crystal  symmetry  case  functional  remark  result
gaseous SbS2⁻  -  singlet, anion of: antimony disulfide  ωB97X-D3(BJ)  -  central atom–ligand distance d(Sb–S) 2.255 Å; θ(S–Sb–S) 112 degrees
Ta in place of one Rh atom in the top plane of the stepped Rh(211) surface  -  -  BEEF-vdW on rescaled rev-vdW-DF2 geometries  the same calculation in rev-vdW-DF2 missed its lab check on pure metals  E_f(Ta_Rh) with respect to solid Ta and Rh -1.18 eV; impurity segregation energy, E(this site) − E(same site type 4.5 Å deep) 0.71 eV
methylated amorphous SiO2 with 2.8 × 10¹⁴ Si-CH3/cm² and 1.4 × 10¹⁴ OH/cm² (SiOCH model)  -  reaction [C4H11O3Si]* + Ru(tmm)(CO)3 → [C4H11O3Si]Ru(tmm)(CO)2* + CO (Ru(tmm)(CO)3 = tricarbonyl(trimethylenemethane)ruthenium) at a full inhibitor layer of butyltrihydroxysilane (bound by Si(nBu)(OH)3 → SiC4H11O3* + H*; 2.8 per nm²), surface cell area 1.45 nm², p = 10 Pa  transition-state theory on optB88-vdW//r2SCAN+rVV10  not checked against measurements; an unconfirmed saddle; one patch of a glass that a learned potential made; the slab may have a lower form; with estimated vibrations  log10 of the net turnover frequency in s⁻¹ at 150 °C, neglecting competing reactions -13.4; log10 of the net turnover frequency in s⁻¹ at 250 °C, neglecting competing reactions -11.0; log10 of the net turnover frequency in s⁻¹ at 350 °C, neglecting competing reactions -9.3
a-In–Ga–Zn–O with cation ratio In:Ga:Zn = 2:3:1  -  Ga atom (neighbours O at 1.85, 1.88 and 1.91 Å; nearest metal Ga at 3.00 Å; 2.28 Å from the defect) with the most spin in its sphere at an O vacancy holding one H (charge 0; as H on metal; the missing O was bonded to 1 In, 1 Ga and 1 Zn; nearest metals In at 1.9 Å, Zn at 2.1 Å, Ga at 2.3 Å, In at 3.3 Å and In at 3.4 Å)  HSE06 on r2SCAN geometries  a learned potential made the glass; it may ionize in a larger cell; this form is never the stable one in HSE06  s-channel spin population in the atom's projector augmented-wave sphere 0.177 electrons; p-electron spin moment of the atom within its PAW sphere 0.135 electrons; atomic d spin population ρ_d within the PAW radius 0.001 electrons
bond cleavage in Co(CH2CHCH2)* yielding Co(CH2CHCH)* and H* on the Co/Si-terminated (100) facet of CoSi decorated with Si adatoms at 15.4 nm⁻²  -  in-plane cell area 1.17 nm²  optB88-vdW//rev-vdW-DF2  the same calculation in rev-vdW-DF2 missed its lab check on clean surfaces' barriers; the surface itself rearranges; the barrier may be too low, as DFT didn't follow the whole path  coverage-induced shift of the transition-state energy from its clean-surface value, both relative to the gas phase -0.29 eV
the second intermediate in the aqueous cleavage of the Si-N bond of Si(SiH3)2(NH2)-NHSiH3 (a cluster model of silicon-rich nitride) by acid hydrolysis with H3O⁺  -  3 further explicit waters, etchant at 1 mol/L, associative path; at this point: adduct  ωB97M-V/SMD//B3LYP-D4  -  Wiberg bond index of the Si–N bond to the leaving group 0.39; partial charge on the central Si from IAO population analysis 0.93 e; partial charge on the leaving nitrogen from intrinsic atomic orbital analysis -0.93 e; Si-O WBO (newly formed bond) 0.73
Sn:ZrO2, tetragonal P42/nmc, 3.12% cation-site substitution with 3.12% O-site vacancies that are not charge-compensated  -  stress-free, Zr31SnO62 SQS supercell, one configuration  HSE06 on r2SCAN+rVV10 geometries  the same calculation in r2SCAN+rVV10 missed its lab check  total energy difference with respect to the polar Pca2_1 polymorph 8.1 meV per formula unit
Br⁻ + CFClI⁺ ion-pair channel of gas-phase CFClBrI under electron impact  -  -  r2SCAN-D4//ωB97X-D3(BJ)  not checked against measurements  minimum energy thermochemically required for the reaction at 0 K 6.94 eV
wurtzite AlN with Zn on 16.7% of the cation sites and Zr on 16.7% of the cation sites  -  (0001) film at +1% biaxial strain, one quasi-random Al32Zn8Zr8N48 cell  r2SCAN meta-GGA  the same calculation in r2SCAN+rVV10 missed its lab check  piezoelectric coupling coefficient k_t^2 14.4 %
clean (0001) facet of Ru  -  reaction [C7H5O]* + Hf(NMe2)4 → NMe2* + [C7H5O]Hf(NMe2)3* (Hf(NMe2)4 = tetrakis(dimethylamido)hafnium) at a full inhibitor layer of benzaldehyde (bound by benzaldehyde → C7H5O* + ½ H2; 2.5 per nm²), less one molecule per cell,, surface cell area 1.57 nm², p = 10 Pa  transition-state theory on optB88-vdW//r2SCAN+rVV10  not checked against measurements; from a constrained structure, not a true saddle; the product can fall back, so it assumes a further step that takes 1 s; the true top may be higher; with estimated vibrations  log10 of the net turnover frequency in s⁻¹ at 150 °C, neglecting competing reactions 3.2; log10 of the net turnover frequency in s⁻¹ at 250 °C, neglecting competing reactions -1.2; log10 of the net turnover frequency in s⁻¹ at 350 °C, neglecting competing reactions -4.2
OsAl  Pm-3m, no. 221  0.2 atomic percent excess osmium  RPBE + dilute-defect thermodynamics  the same calculation in r2SCAN missed its lab check on diffusion in compounds; a lower path may exist; uses lower magnetic states in which it wasn't relaxed  E_a = E_f + E_m for diffusion mediated by Os antisite-vacancy pairs at 300 °C, effective value 3.50 eV; effective diffusion activation energy at 300 °C, divacancy mechanism, including formation and migration terms 5.49 eV; effective activation energy for diffusion via the Al interstitial at 300 °C (formation + migration) 6.33 eV
diamond cubic Si  Fd-3m  interstitial Cr, charge +1, 5 unpaired electrons, no free-carrier scattering, 1e20 defects/cm³  PBEsol (partly with r2SCAN force constants) + T-matrix and Boltzmann transport  the same calculation in r2SCAN missed its lab check on dopants that give free carriers; leaves out scattering by the defect's spin or reorientation  reduction in lattice thermal conductivity at room temperature 43 %; increase in thermal resistivity at room temperature 5.7 m K/kW